Computed values

formula; symmetry; method; volume in the random-phase approximation [Å³ per atom]
RuIr3; Pm-3m; the RPA on the volume (on r2SCAN's orbitals); 14.11